Calculated properties

At the r²SCAN molecular dynamics level, the recoil ejection of F from the surface of initially bare Si(100), with buckled dimers (p(2×2)), then modified (added HF: 6.8 per nm²) (kick along the outward normal to the F atom, which has 1 F-Si bond to the surface and is outermost, 1.18 nm² cell at 0 K, one trajectory after a recoil of 7.334 eV) shows a potential energy change at 6.5 fs of 1.62 eV, a potential energy change at 14.32 fs of 3.40 eV, a potential energy change at 23.31 fs of 4.55 eV and a potential energy change at 39.81 fs of 5.63 eV.